At the r²SCAN+rVV10 level, a ZrS2/MoSe2 heterobilayer shows a binding energy between the layers of 15.5 meV Å⁻², an interlayer distance d of 3.44 Å and an interface dipole Δ of 0.0928 eV.

At the r²SCAN+rVV10 with HSE06 band edges level, Fm-3m LiF(100) on P-3m1 MgBr2(0001) shows a band offset VBM(film) − VBM(substrate) of -1.49 eV and a band offset CBM(film) − CBM(substrate) of 4.90 eV.

At the r2SCAN level, hafnium monoxide (P-62m) shows a density of 12.98 g/cc, an atomisation energy per atom of 7.39 eV atom⁻¹ and an electronic DOS g(EF) of 0.009 per eV per atom.

According to HSE06+SOC, InxGa1−xAs (x = 0.4375)/In0.375Al0.25Ga0.375As on a (001) In0.5Al0.5As substrate has a band offset CBM(second layer) − CBM(first layer) of 0.263 eV, a band offset VBM(first layer) − VBM(second layer) of 0.107 eV, a calculated band gap of the first layer of 0.645 eV and a calculated band gap of the second layer of 1.02 eV.

At the HSE06 level, InGaTeO6 (P321) shows a calculated Eg^dir of 3.14 eV.

According to r2SCAN, C1 Ti3 W1 (Pm-3m) has a density of 7.81 g/cc, an atomisation energy per atom of 6.18 eV atom⁻¹ and an electronic DOS g(EF) of 0.49 per eV per atom.

According to r²SCAN+rVV10, Ag3Sn(100) on top of GdVO4(110) (remark: this method failed a lab check: work of separation) has a work of separation of 0.540 J/m^2.

At the r²SCAN+rVV10 level, CaTiO3(010) on top of ZnGeN2(010) shows a work of separation of 2.41 J/m^2, a shortest interatomic distance across the interface of 1.88 Å and an interface dipole Δ of -0.203 eV.

At the r²SCAN+rVV10 level, MoB(001) on top of AlGaN2(010) [wurtzite (10-10)] shows a shortest interatomic distance across the interface of 1.51 Å and an interface dipole Δ of 0.151 eV.

According to r²SCAN+rVV10 with HSE06 band edges, MgBr2(0001) deposited on ZrSe3(001) has a band offset VBM(film) − VBM(substrate) of -2.15 eV and a band offset CBM(film) − CBM(substrate) of 2.36 eV.

At the r²SCAN+rVV10 with HSE06 band edges level, hexagonal Co(0001)/PbCl2(001) (remark: this method failed a lab check: a barrier's change between two metals on one substrate) shows an electron Schottky barrier of 0.887 eV and a hole Schottky barrier of 3.37 eV.

At the r²SCAN+rVV10 with HSE06 band edges level, 1L WSe2 supported on Mg(0001) (remark: this method failed a lab check: a barrier's change between two contacts, against spectra) shows an electron Schottky barrier of 0.635 eV and a hole Schottky barrier of 1.11 eV.

At the r2SCAN level, Be4 Ir1 Pt1 (F222) shows a net magnetic moment μ of 0.00 Bohr magnetons per atom.

At the r²SCAN+rVV10 level, Ag(111) on top of Cu3Ge(001) shows a work of separation of 2.11 J/m^2, a shortest interatomic distance across the interface of 2.63 Å and a contact potential difference V_CPD of -0.122 eV.

When Au on MoS2 is measured, the Schottky barrier for electrons is 0.2 eV (monolayer). According to r²SCAN+rVV10 with HSE06 band edges, Au(111)/hexagonal MoS2(0001) (remark: this method failed a lab check: a barrier's change between two metals on one substrate) has an electron Schottky barrier of 0.610 eV and a hole Schottky barrier of 0.836 eV.

At the r²SCAN+rVV10 with HSE06 band edges level, SrHfO3(010) deposited on UO3(100) shows a band offset VBM(film) − VBM(substrate) of -1.51 eV and a band offset CBM(film) − CBM(substrate) of 1.90 eV.

According to HSE06+SOC, GaAs1−xSbx (x = 0.4375)/GaAs on a (001) GaAs substrate has a band offset CBM(second layer) − CBM(first layer) of -0.151 eV, a band offset VBM(first layer) − VBM(second layer) of 0.661 eV, a calculated band gap of the first layer of 0.794 eV and a calculated band gap of the second layer of 1.30 eV.

According to r²SCAN+rVV10 with HSE06 band edges, cubic LaAlO3(110) deposited on BiO2(100) has a band offset VBM(film) − VBM(substrate) of 0.301 eV and a band offset CBM(film) − CBM(substrate) of 2.86 eV.

At the r²SCAN+rVV10 with HSE06 band edges level, NaCl(100) deposited on hexagonal Si3N4(10-10) shows a band offset VBM(film) − VBM(substrate) of -2.28 eV and a band offset CBM(film) − CBM(substrate) of -1.38 eV.

At the r²SCAN+rVV10 with HSE06 band edges level, Ti5Se4(100)/cubic ZrO2(111) (remark: this method failed a lab check: a barrier's change between two metals on one substrate) shows an electron Schottky barrier of 0.262 eV and a hole Schottky barrier of 4.73 eV.

According to r²SCAN+rVV10, AgCl(100) on top of Sr2Ta2O7(010) has a work of separation of 0.727 J/m^2, a shortest interatomic distance across the interface of 2.42 Å and an interface dipole Δ of 0.0588 eV.

At the HSE06+SOC level, Ge/GaAs1−xSbx (x = 0.625) on a (110) In0.3125Al0.25Ga0.4375As substrate (remark: this method failed a lab check: barrier for electrons) shows a band offset CBM(second layer) − CBM(first layer) of 0.468 eV.

At the G₀W₀@r²SCAN (with r²SCAN's spin-orbit coupling added) level, Li4 O9 Re2 (P-3c1) shows a calculated lowest direct G₀W₀ quasiparticle gap including SOC of 4.61 eV and a calculated difference between the direct and fundamental band gaps (G0W0+SOC) of 0.02 eV.

At the r²SCAN+rVV10 with HSE06 band edges level, R-3c InF3(01-12) on Cmcm Ta3N5(110) shows a band offset VBM(film) − VBM(substrate) of -4.26 eV and a band offset CBM(film) − CBM(substrate) of -0.0524 eV.